Computed values

Q: What does r²SCAN+rVV10 give for MgHg24Cd12Se36 [P1] (spin-paired calculation)?
A: The volumetric mass density is 7.16 g/cm^3 and the atomization energy per atom is 2.22 eV atom⁻¹.

Q: What does DFT-r2SCAN give for YRuGa3 [Pm-3m]?
A: The volumetric mass density is 7.62 g/cm^3, the formation energy ΔEcp relative to the most competing phases is 11 meV atom⁻¹, the atomization energy per atom is 4.42 eV atom⁻¹ and the total density of states (TDOS) at EF is 0.34 per eV per atom.

Task: estimate the r²SCAN+rVV10 result for K2TeBr2Cl4 [P21/c].
Answer: volumetric mass density 3.12 g/cm^3, formation energy ΔEcp relative to the most competing phases 3 meV atom⁻¹ and atomization energy per atom 2.78 eV atom⁻¹

Task: estimate the DFT-r2SCAN result for WAl15C8 [P3m1].
Answer: volumetric mass density 3.61 g/cm^3, formation energy ΔEcp relative to the most competing phases 277 meV atom⁻¹, atomization energy per atom 5.06 eV atom⁻¹ and total density of states (TDOS) at EF 0.17 per eV per atom

Q: What does r²SCAN+rVV10 give for SrBe(PO4)F [Cc]?
A: The volumetric mass density is 3.87 g/cm^3, the formation energy ΔEcp relative to the most competing phases is 21 meV atom⁻¹ and the atomization energy per atom is 5.88 eV atom⁻¹.

Task: estimate the r²SCAN+rVV10 result for Cu2CdGeTe4 [I-4].
Answer: volumetric mass density 6.04 g/cm^3, formation energy ΔEcp relative to the most competing phases 28 meV atom⁻¹, atomization energy per atom 3.14 eV atom⁻¹ and total density of states (TDOS) at EF 0.03 per eV per atom
In experiments on Cu2CdGeTe4 (tetragonal, I-42m), the density is 6.05 g/cm³.

Q: What does optB86b-vdW give for Na2CdSn [P63/mmc]?
A: The volumetric mass density is 4.22 g/cm^3, the formation energy ΔEcp relative to the most competing phases is -33 meV atom⁻¹ and the total density of states (TDOS) at EF is 0.09 per eV per atom.

Task: estimate the DFT-r2SCAN result for HoPtSi [Pnma].
Answer: volumetric mass density 11.74 g/cm^3, formation energy ΔEcp relative to the most competing phases 7 meV atom⁻¹ and total density of states (TDOS) at EF 0.40 per eV per atom

Q: What does DFT-r2SCAN give for Sn2Te5 [C2/m]?
A: The volumetric mass density is 5.64 g/cm^3, the formation energy ΔEcp relative to the most competing phases is 59 meV atom⁻¹ and the atomization energy per atom is 2.64 eV atom⁻¹.

Q: What does r²SCAN+rVV10 give for CsNi2Se2 [C2/m] (spin-paired calculation)?
A: The volumetric mass density is 6.13 g/cm^3, the atomization energy per atom is 3.82 eV atom⁻¹ and the total density of states (TDOS) at EF is 1.099 per eV per atom.

Q: What does r²SCAN+U give for Cu15Mg8CoO32 [C2/m]?
A: The volumetric mass density is 4.59 g/cm^3 and the formation energy ΔEcp relative to the most competing phases is 109 meV atom⁻¹.

Q: What does DFT-r2SCAN give for YB3O6 [Ibam]?
A: The volumetric mass density is 3.69 g/cm^3, the formation energy ΔEcp relative to the most competing phases is 0 meV atom⁻¹ and the atomization energy per atom is 6.94 eV atom⁻¹.

Q: What does DFT-r2SCAN give for RbMo3Se3 [P63/m]?
A: The volumetric mass density is 5.86 g/cm^3, the formation energy ΔEcp relative to the most competing phases is -83 meV atom⁻¹ and the atomization energy per atom is 4.45 eV atom⁻¹.

Task: estimate the DFT-PBEsol result for CuScS2 [P3m1].
Answer: volumetric mass density 4.09 g/cm^3

Task: estimate the DFT-r2SCAN result for Sr3AlAs3 [Cmce].
Answer: volumetric mass density 4.24 g/cm^3, formation energy ΔEcp relative to the most competing phases -42 meV atom⁻¹ and atomization energy per atom 3.78 eV atom⁻¹
Experiment gives Sr3AlAs3 (orthorhombic) a density of 4.29 g/cm³ (200 K, from X-ray cell).

Task: estimate the DFT-r2SCAN result for Cu2HgSiS4 [Pmn21].
Answer: volumetric mass density 5.23 g/cm^3, formation energy ΔEcp relative to the most competing phases -2 meV atom⁻¹ and atomization energy per atom 3.59 eV atom⁻¹
In experiments on it, the density is 5.218 g/cm³ (wurtz-stannite, 300 K, X-ray).

Task: estimate the DFT-r2SCAN result for MgGa2O4 [P21/c].
Answer: volumetric mass density 4.32 g/cm^3, formation energy ΔEcp relative to the most competing phases 122 meV atom⁻¹ and atomization energy per atom 4.95 eV atom⁻¹
Measurements on MgGa2O4 (spinel, Fd-3m) find a density of 5.298 g/cm³ (X-ray density).

Task: estimate the r²SCAN+U result for CaFeO2 [P-421m].
Answer: volumetric mass density 4.15 g/cm^3 and formation energy ΔEcp relative to the most competing phases 34 meV atom⁻¹

Q: What does DFT-r2SCAN give for Mg3Ta2O8 [C2/c]?
A: The volumetric mass density is 5.84 g/cm^3, the formation energy ΔEcp relative to the most competing phases is 57 meV atom⁻¹ and the atomization energy per atom is 6.42 eV atom⁻¹.

Q: What does DFT-r2SCAN give for Hf3In4 [P4/mbm]?
A: The volumetric mass density is 10.16 g/cm^3, the formation energy ΔEcp relative to the most competing phases is 132 meV atom⁻¹, the atomization energy per atom is 4.22 eV atom⁻¹ and the total density of states (TDOS) at EF is 0.70 per eV per atom.

Q: What does DFT-r2SCAN give for YB12 [Fm-3m]?
A: The volumetric mass density is 3.46 g/cm^3, the atomization energy per atom is 6.30 eV atom⁻¹ and the total density of states (TDOS) at EF is 0.074 per eV per atom.
As measured, YB12 (Fm-3m) has a density of 3.44 g/cm³ (cubic, theoretical (X-ray) density).

Q: What does DFT-r2SCAN give for Mn3Co4Si [I4/mmm]?
A: The volumetric mass density is 7.96 g/cm^3, the formation energy ΔEcp relative to the most competing phases is 40 meV atom⁻¹, the atomization energy per atom is 4.46 eV atom⁻¹ and the total density of states (TDOS) at EF is 0.54 per eV per atom.

Task: estimate the DFT-r2SCAN result for Mn5Si [C2/m].
Answer: volumetric mass density 6.69 g/cm^3, formation energy ΔEcp relative to the most competing phases 59 meV atom⁻¹, atomization energy per atom 3.60 eV atom⁻¹ and total density of states (TDOS) at EF 0.53 per eV per atom

Q: What does DFT-r2SCAN give for γ-TiAl [P4/mmm]?
A: The volumetric mass density is 3.86 g/cm^3, the atomization energy per atom is 4.58 eV atom⁻¹ and the total density of states (TDOS) at EF is 0.76 per eV per atom.
Measurements on TiAl (L1_0, P4/mmm) find a density of 3.89 g/cm³ and a cohesive energy of 4.51 eV per atom.

Q: What does DFT-r2SCAN give for ScTi2N2 [R-3m]?
A: The volumetric mass density is 4.68 g/cm^3, the atomization energy per atom is 6.29 eV atom⁻¹ and the total density of states (TDOS) at EF is 0.554 per eV per atom.

Task: estimate the r²SCAN+rVV10 result for Rb2SeS [Cmcm].
Answer: volumetric mass density 3.47 g/cm^3, formation energy ΔEcp relative to the most competing phases 31 meV atom⁻¹ and atomization energy per atom 2.94 eV atom⁻¹

Task: estimate the DFT-r2SCAN result for schafarzikite-type NiSb2O4.
Answer: volumetric mass density 5.79 g/cm^3, formation energy ΔEcp relative to the most competing phases -20 meV atom⁻¹ and atomization energy per atom 4.38 eV atom⁻¹

Task: estimate the r²SCAN+rVV10 result for InSnO2 [R-3m].
Answer: volumetric mass density 7.06 g/cm^3, formation energy ΔEcp relative to the most competing phases 97 meV atom⁻¹, atomization energy per atom 4.42 eV atom⁻¹ and total density of states (TDOS) at EF 0.12 per eV per atom

Task: estimate the DFT-r2SCAN result for Bi4Ge3O12 [I-43d].
Answer: volumetric mass density 7.06 g/cm^3, formation energy ΔEcp relative to the most competing phases -25 meV atom⁻¹ and atomization energy per atom 4.49 eV atom⁻¹
Experiment gives it a density of 7.13 g/cm³ (undoped).

Q: What does DFT-r2SCAN give for NiFeS4 [P21/c]?
A: The volumetric mass density is 4.73 g/cm^3, the formation energy ΔEcp relative to the most competing phases is 15 meV atom⁻¹ and the atomization energy per atom is 3.96 eV atom⁻¹.

Q: What does DFT-r2SCAN give for Fe5Ga3Ge2 [P21]?
A: The volumetric mass density is 8.10 g/cm^3, the formation energy ΔEcp relative to the most competing phases is 121 meV atom⁻¹, the atomization energy per atom is 3.94 eV atom⁻¹ and the total density of states (TDOS) at EF is 0.54 per eV per atom.

Q: What does DFT-PBEsol give for chalcopyrite CdSiAs2?
A: The volumetric mass density is 5.10 g/cm^3 and the formation energy ΔEcp relative to the most competing phases is -34 meV atom⁻¹.
Experimentally, it has a density of 5.117 g/cm³ (chalcopyrite, X-ray).